We ran DFT-HSE06 on the (100) surface of PtNi2Cu5 [I4/mmm] (5.4 Å film) and found that its calculated band-gap energy is 0.00 eV.